Computed values

Formula & Symmetry & Case & Functional & Remark & Result \\
\hline
gas-phase dipolar dissociation e⁻ + C$_2$F$_5$CN → CF$_2$CN⁻ + CF$_3$⁺ + e⁻ & - & parent molecule: pentafluoropropionitrile & PBE0-D3(BJ)//ωB97X-D3(BJ) & not checked against measurements & thermochemical threshold at 0 K 10.74 eV \\
Ga$_2$O$_3$ (amorphous) & - & Ga atom (neighbours O at 1.87, 1.88 and 1.97 Å; H at 1.57 Å; nearest metal Ga at 3.07 Å; 1.57 Å from the defect) at interstitial H (charge -1; as H on metal; nearest metals Ga at 1.6 Å, Ga at 2.2 Å, Ga at 2.5 Å, Ga at 2.6 Å and Ga at 3.2 Å) & LAK ΔSCF on r2SCAN geometries & not checked against measurements; a learned potential made the glass; usually not the lowest form at this charge; includes a lasting rearrangement of the glass; without the cell's charged background, about 0.2 eV higher per unit of positive charge & Ga 2p core-level shift (CLS) from the mean Ga binding energy in the pristine film 0.11 eV \\
corundum (aluminum(III) oxide) & - & Ru$_{Al}$ center, net spin 1 μB at charge 0 and 0 μB at charge -1 & DD-r2SCAN & - & acceptor ionization energy (0/-) 5.37 eV; (0/-) charge transition level below the CBM 4.78 eV \\
3R-stacked bilayer MoS$_2$ (AbA BcB) & - & at +4% biaxial strain, sites lettered from the bottom, anions in capitals & HSE06 on r2SCAN+rVV10 geometries & not checked against measurements & Γ-point valence band edge referenced to the upper vacuum level -5.774 eV; fraction of the VBM probability density in layer 1 from the bottom 46 %; fraction of the VBM probability density in layer 2 from the bottom 55 %; CB edge position (K point) vs. top vacuum level -4.976 eV; proportion of the conduction-band-edge state localised in layer 1 from the bottom 100 %; proportion of the conduction-band-edge state localised in layer 2 from the bottom 0.00 % \\
Al(CH$_3$CH(CH$_2$)CH$_3$)I2 on the Al/Sc-terminated Al$_3$Sc(111) surface & - & - & rev-vdW-DF2 & this method missed its lab check on binding energies; some starts fell apart, so it may be short-lived & harmonic free energy of adsorption at 10 Pa and 200 °C -1.03 eV; harmonic free energy of adsorption at 10 Pa and 300 °C -0.75 eV; harmonic free energy of adsorption at 10 Pa and 400 °C -0.46 eV \\
the aqueous cleavage of the Si-F bond of Si(OSiH3)2(OH)-F (a cluster model of fluorinated SiO2) by OH⁻ & - & 3 further explicit waters, etchant at 1 mol/L, associative path & LC-ωPBE-D3(BJ)/SMD//B3LYP-D4 & this method missed its lab check; the change with temperature is unreliable & log₁₀(k$_{TST}$/s⁻¹) per bond (80 °C, [etchant] = 1 M) 2.9 \\
($\bar{1}$03) twin boundary of monoclinic HfO$_2$ & - & - & hybrid DFT (HSE06) & from thin grains and few k-points, so it can be tenths of an eV off; the two grains' band edges are offset, which narrows the gap; a lower structure may exist; may depend on the cell's size & calculated Eg 5.31 eV; topmost occupied level with respect to the bulk VBM 0.18 eV; energy of the lowest empty state relative to the bulk conduction-band edge -0.17 eV \\
a-Ta$_2$O$_5$ slab with 4.7 surface OH per nm² & - & reaction [C2H5O]* + Hf(NMe2)4 → NMe2* + [C2H5O]Hf(NMe2)3 (Hf(NMe2)4 = tetrakis(dimethylamido)hafnium) at a full inhibitor layer of ethanol (bound by EtOH + OH* → C2H5O* + H2O; 4.7 per nm²), less one molecule per cell,, 1.27 nm² cell & HSE06-D3(BJ)//r2SCAN+rVV10 & not checked against measurements; one patch of a glass that a learned potential made; the slab has a lower form & ΔE$_{rxn}$ (separated reactants → separated products) -0.18 eV \\
AlN(10-10), with one OH on each top Al and one H on each top N, after adsorbing 4.3 HF per nm² & - & removal of one surface atom as NH3(g), 0.93 nm² cell & HSE06//r2SCAN+rVV10 & not checked against measurements; a rebuilt layer, which a real surface needn't reach; an upper bound; the starting surface has a lower form & energy cost of removal at the easiest site found, with any ligands abstracted from the surface 0.41 eV \\
Ru(C$_2$H$_5$)(ads) → Ru(CH$_3$CH)(ads) + H(ads) on the Ru(10$\bar{1}$1) surface & - & - & r2SCAN+rVV10//rev-vdW-DF2 & the same calculation in rev-vdW-DF2 missed its lab check & reaction barrier measured from the adsorbed reactant 0.58 eV \\
SiGe:B (F-43m, N_B = 8.7×10²⁰ cm⁻³, 3.7% of Ge sites) & - & ordered alloy, periodic array of neutral dopants, at the undoped r2SCAN lattice & DFT (r2SCAN) & not checked against measurements & ⟨Δa/a⟩ expected on full cell relaxation -0.605 %; Δa/a per unit doping concentration -6.97 Å³; calculated bandgap shift caused solely by the dopants' lattice strain -0.028 eV \\
the reaction BH2N(C(CH3)(NCH3))(CH3)* → BHN(C(CH3)(NCH3))(CH3)* + H* on Cu(111) & - & - & optB88-vdW//rev-vdW-DF2 & the same calculation in rev-vdW-DF2 missed its lab check & reaction barrier measured from the adsorbed reactant 0.78 eV; transition-state level on the energy profile, with the gas-phase reactant as zero -0.42 eV \\
gaseous Mo(C4H6)⁻ & - & sextet, anion of: (butadiene)molybdenum & ωB97M-V//ωB97X-D3(BJ) & a ground state's spin is unsure & electronic energy of the quartet relative to the sextet 0.02 eV \\
short-circuited Pt(001)/BaTiO$_3$(001)/Pt(001) capacitor with a tetragonal P4mm film & - & 21 cation planes thick, ending in TiO2, fcc Pt strained to fit the film, abrupt single-domain model, planes counted from the interface that the polarization points away from & r2SCAN+rVV10 & not checked against measurements & average Bader charge of the cations in cation plane 7 2.29 e; average Bader charge of the cations in cation plane 8 1.56 e; average Bader charge of the cations in cation plane 9 2.29 e; average Bader charge of the cations in cation plane 10 1.56 e; average Bader charge of the cations in cation plane 11 2.29 e; average Bader charge of the cations in cation plane 12 1.56 e \\
InP (indium monophosphide) & F$\bar{4}$3m, No. 216 & in compression along [111], other stresses relaxed & RPBE & not checked against measurements & ideal compressive strength (first maximum of the true stress) 16.0 GPa; engineering compressive strain at the ideal compressive strength 22 % \\
(101)-oriented alpha-cristobalite SiO$_2$ with 4.9 Q3 Si-OH surface sites per nm² & - & band of the antisymmetric C-H stretch of CH3 bonded to N (the higher in wavenumber of 2 such; one mode per cell) at the reacting site after the step O-Hf(C5H5)(NMe2)2* → O-HfH(C5H5)(NMe2)* + MeN=CH2 (earlier: HfCp(NMe2)3 binds at O-H and loses NMe2 as HNMe2), 1.6 nm² cell & rev-vdW-DF2 & such values missed their lab check in r2SCAN+rVV10; the product may have lower forms & vibrational frequency in the harmonic approximation 3031 1/cm \\